Calculated properties

| crystal | space group | system | functional | remark | result |
|---|---|---|---|---|---|
| polar orthorhombic (Pca21) Hf0.5Zr0.5O2 with V on 6.25% of the cation sites and N on 3.12% of the anion sites | - | stress-free, one quasi-random Hf15Zr15V2O62N2 cell, lowest unconstrained path found for polarization reversal in 32 formula units | r2SCAN+rVV10 | not checked against measurements | polarization switching barrier 48.0 meV per formula unit |
| Al | Fm-3m, cubic | stretched along [111], otherwise unconstrained | r2SCAN | past the first instability in r2SCAN | transverse strain perpendicular to the loading direction and to [1-10] at 17.5% tensile strain -2.7 %; transverse strain perpendicular to the loading direction and to [1-10] at 20% tensile strain -2.9 %; transverse strain perpendicular to the loading direction and to [1-10] at 22.5% tensile strain -3.1 %; transverse strain perpendicular to the loading direction and to [1-10] at 25% tensile strain -3.3 %; transverse strain perpendicular to the loading direction and to [1-10] at 27.5% tensile strain -3.4 %; transverse strain perpendicular to the loading direction and to [1-10] at 30% tensile strain -3.5 % |